First-principles data

compound	case	method	remark	r(O-Mo) [angstrom]	adsorbate–substrate bond distance d(O–Hf) [angstrom]	height above the topmost non-hydrogen atom of the adsorbate-free surface [angstrom]
OH-terminated amorphous HfO2 (6.7 OH nm⁻²)	O atom (bonded to Mo, and to Hf of the surface) of intact adsorbed MoO2Cl2, adsorbed at a surface density of 0.84 × 10¹⁴ per cm²	r²SCAN+rVV10	one small patch, and a learned potential made the glass	1.75	2.21	-0.9